Ni3Sn in Pm-3m, on the lattice of Ni3Ga; PBEsol+SOC; net magnetization: 0.00 Bohr magnetons per atom
In3Al2As5 in R3m, [0001] axis strained uniaxially by +1.5%; r²SCAN50; computed band-gap energy: 3.26 eV